Task: estimate the rSCAN result for w-BN (space group P63mc) (-4.5% uniaxial strain along [11-20]).
Answer: strain energy 40.06 meV/atom and uniaxial tensile stress (negative in compression) -50.08 GPa

Q: What does AM05 give for zinc blende gallium(III) antimonide (+0.75% shear, axes [110] and [001])?
A: The strain energy is 0.183 meV/atom and the shear component of the stress tensor is 0.280 GPa.

Task: estimate the r2SCAN+SOC result for InGeGaTe3 (space group I4mm, No. 107) ((100) in-plane biaxial strain of +2%).
Answer: strain energy 4.030 meV/atom and direction-averaged in-plane stress σ_ip (positive for tension) 1.212 GPa

Task: estimate the PBEsol result for ordered In0.5Ga0.5N (space group R-3m, No. 166) (+1.6% biaxial strain parallel to (10-10), zero out-of-plane strain).
Answer: strain energy 6.903 meV/atom and direction-averaged in-plane stress σ_ip (positive for tension) 6.644 GPa

Task: estimate the PET-OMAD-S (machine-learned potential) result for ordered ZnS0.5Se0.5 (space group P-4m2, No. 115) ((001) in-plane biaxial strain of +1.6%).
Answer: strain energy 2.675 meV/atom and direction-averaged in-plane stress σ_ip (positive for tension) 1.267 GPa

Q: What does PET-OMat-S+D3(BJ) (machine-learned potential) give for MgTe (magnesium telluride) (space group Fm-3m, No. 225) ((111) in-plane biaxial strain of +1.5%)?
A: The strain energy is 3.849 meV/atom and the direction-averaged in-plane stress σ_ip (positive for tension) is 1.579 GPa.

Task: estimate the r²SCAN result for Si2CGe (space group Pmm2, No. 25) (uniaxial strain ∥ [010]: -1.5%) (remark: doubtful).
Answer: strain energy 2.250 meV/atom

Task: estimate the r2SCAN+D3(BJ) result for HfTi2S6 (space group P-31m, No. 162) ((0001) in-plane biaxial strain of -1%).
Answer: strain energy 2.351 meV/atom and direction-averaged in-plane stress σ_ip (positive for tension) -1.900 GPa

Q: What does PET-OMat-S (machine-learned potential) give for zinc blende aluminium arsenide (space group F-43m, No. 216) ((001) in-plane biaxial strain of +1.5%)?
A: The strain energy is 3.351 meV/atom and the direction-averaged in-plane stress σ_ip (positive for tension) is 1.526 GPa.

Task: estimate the BEEF-vdW result for Cs2BaCd2Se4 (space group C2/m, No. 12) (uniaxial strain ∥ [100]: +1.2%).
Answer: strain energy 0.549 meV/atom and uniaxial tensile stress (negative in compression) 0.405 GPa

Q: What does PET-MAD-S 1.6+D3(BJ) (machine-learned potential) give for BeCdSe2 (space group P-4m2) (+1% biaxial strain in the (001) plane, other dimensions held)?
A: The strain energy is 1.774 meV/atom and the direction-averaged in-plane stress σ_ip (positive for tension) is 1.262 GPa.

Q: What does r²SCAN give for Na2HgSe2 (space group I4/mmm, No. 139) ((001) in-plane biaxial strain of -0.8%)?
A: The strain energy is 0.624 meV/atom and the direction-averaged in-plane stress σ_ip (positive for tension) is -0.434 GPa.

Task: estimate the PET-MAD-S 1.6 (machine-learned potential) result for hafnium lead carbide MAX phase ((0001) in-plane biaxial strain of -1.5%).
Answer: strain energy 6.485 meV/atom and direction-averaged in-plane stress σ_ip (positive for tension) -3.972 GPa

Task: estimate the LDA result for HgPbSe2 (space group P-4m2) (+1% biaxial strain in the (110) plane).
Answer: strain energy 0.290 meV/atom and direction-averaged in-plane stress σ_ip (positive for tension) 0.143 GPa

Task: estimate the MS0 result for Mg3BN3 (magnesium boronitride) (space group P4/mmm, No. 123) (uniaxial strain ∥ [001]: -1.2%).
Answer: strain energy 1.473 meV/atom and uniaxial tensile stress (negative in compression) -3.373 GPa

Task: estimate the MACE-MPA-0 (machine-learned potential) result for Zr2TaSiC4 (space group P3m1, No. 156) ((11-20) in-plane biaxial strain of +3%).
Answer: strain energy 18.80 meV/atom and direction-averaged in-plane stress σ_ip (positive for tension) 7.068 GPa

Task: estimate the PET-OMat-S (machine-learned potential) result for ordered Cd0.6Zn0.4Te (space group R3m, No. 160) (uniaxial strain ∥ [11-20]: +3%).
Answer: strain energy 3.793 meV/atom and uniaxial tensile stress (negative in compression) 1.203 GPa

Task: estimate the r2SCAN+SOC result for InGa5P5Sb (space group P3m1, No. 156) ((0001) in-plane biaxial strain of +1.2%).
Answer: strain energy 3.472 meV/atom and direction-averaged in-plane stress σ_ip (positive for tension) 2.006 GPa

Task: estimate the r²SCAN result for ordered Ba0.75Sr0.25O (space group Pm-3m, No. 221) (+3% shear, axes [110] and [001]).
Answer: strain energy 2.178 meV/atom and shear component of the stress tensor 1.143 GPa

Task: estimate the PET-MAD-S 1.6 (machine-learned potential) result for AgHg2InSe4 (space group I-42m) (-3% biaxial strain in the (001) plane, other dimensions held).
Answer: strain energy 17.49 meV/atom and direction-averaged in-plane stress σ_ip (positive for tension) -3.478 GPa

Task: estimate the r²SCAN result for Ca4Bi2O (space group I4/mmm) (+6.75% shear strain between [001] and [110]).
Answer: strain energy 10.85 meV/atom and shear component of the stress tensor 1.966 GPa

Task: estimate the PBEsol result for CdN6 (space group C2) (+2.4% uniaxial strain along [100]).
Answer: strain energy 0.748 meV/atom and uniaxial tensile stress (negative in compression) 0.693 GPa

Q: What does MACE-MPA-0 (machine-learned potential) give for Co4Al3Ge (space group P4/mmm) (-2% biaxial strain in the (001) plane)?
A: The strain energy is 8.570 meV/atom and the direction-averaged in-plane stress σ_ip (positive for tension) is -5.793 GPa.

Task: estimate the PBEsol result for wurtzite BAs (space group P63mc) (+1% biaxial strain in the (10-10) plane).
Answer: strain energy 3.020 meV/atom and direction-averaged in-plane stress σ_ip (positive for tension) 3.550 GPa

Q: What does rigid-ion Morse (force field) give for MgZn2O3 (space group P3m1) (+4.5% biaxial strain in the (0001) plane, other dimensions held)?
A: The strain energy is 43.02 meV/atom and the direction-averaged in-plane stress σ_ip (positive for tension) is 11.65 GPa.

Q: What does OFR2 give for NaCl-type magnesium selenide (uniaxial strain ∥ [111]: -4.5%)?
A: The strain energy is 14.72 meV/atom and the uniaxial tensile stress (negative in compression) is -5.126 GPa.

Q: What does PET-OMat-S (machine-learned potential) give for HgTe (space group F-43m) (+0.5% biaxial strain in the (110) plane)?
A: The strain energy is 0.458 meV/atom and the direction-averaged in-plane stress σ_ip (positive for tension) is 0.382 GPa.

Q: What does rSCAN give for ordered Cs0.25Rb0.25Li0.5I (space group Imm2, No. 44) ((100) in-plane biaxial strain of +1%)?
A: The strain energy is 0.562 meV/atom and the direction-averaged in-plane stress σ_ip (positive for tension) is 0.223 GPa.

Task: estimate the r2SCAN+D3(BJ)-ATM result for K3NaMoWO8 (space group P3m1) (+0.5% uniaxial strain along [11-20]).
Answer: strain energy 0.061 meV/atom and uniaxial tensile stress (negative in compression) 0.247 GPa

Q: What does TM give for Pb4CdSTe4 (space group R-3m, No. 166) (uniaxial strain ∥ [1-100]: +3%)?
A: The strain energy is 3.521 meV/atom and the uniaxial tensile stress (negative in compression) is 1.238 GPa.

Q: What does rev-vdW-DF2 give for ordered Cd0.5Hg0.5S0.5Te0.5 (space group R3m, No. 160) ((10-10) in-plane biaxial strain of -1.2%)?
A: The strain energy is 1.315 meV/atom and the direction-averaged in-plane stress σ_ip (positive for tension) is -0.619 GPa.

Task: estimate the GFN1-xTB (tight binding) result for B1 indium mononitride ((110) in-plane biaxial strain of -1.6%).
Answer: strain energy 5.291 meV/atom and direction-averaged in-plane stress σ_ip (positive for tension) -4.006 GPa